## Zn3Cu2Au4 (space group #12)
r2SCAN+SOC results
density of states N(E) averaged over approximately E_F ± 0.4 eV: 0.264 states/eV per atom

## Sr2Au2Sb (space group P4/mbm)
SOGGA results
cell volume per atom: 26.3 A^3/atom

## GaInO2(11-20) surface (space group #166), thickness t = 9.0 Å
DFT (r2SCAN) results
E_surf: 1.34 J/m²

## P2WO8, phosphorus-site nitrogen (N(P)) in a sheet, sublattice concentration 1/6
DFT-PBEsol results
remark: doubtful: the cell isn't fully relaxed
computed widest DOS gap near the Fermi level E_F: 1.722 eV
computed energy gap between occupied and unoccupied states: 1.722 eV